Simulation summary

S on O's site in monoclinic HfO2 in P21/c (on the O site with 3 Hf neighbours at a mean 2.08 Å, net spin 0 μB at charge 0 and 1 μB at charge -1) was studied in HISS + one-dimensional multiphonon theory with HSE06 coupling (remark: from an extrapolated curve; near or past the s-wave limit, so it only shows fast capture; such values missed their lab check badly, and real capture can be far faster), where its direct multiphonon capture cross-section at 300 K (electron capture at charge 0) equals 3.4e-15 cm². Within HISS + one-dimensional multiphonon theory with HSE06 coupling, interstitial Ta in 4H-SiC in P63mc (net spin 1 μB at charge 0 and 0 μB at charge -1) (remark: such values missed their lab check badly, and real capture can be far faster) is found to have a direct multiphonon capture cross-section at 300 K (electron capture at charge 0) of 2.2e-15 cm². Within r2SCAN + one-dimensional multiphonon theory with HSE06 coupling, a Li atom occupying a Ga lattice site next to a N vacancy in alpha-GaN (net magnetization 1 μB (q = 0), 0 μB (q = -1), metastable geometry for q = -1) (remark: one charge is never the lowest (negative U); from an extrapolated curve; near or past the s-wave limit, so it only shows fast capture; such values missed their lab check badly, and real capture can be far faster) is found to have a direct multiphonon capture cross-section at 300 K (hole capture at charge -1) of 7.6e-14 cm².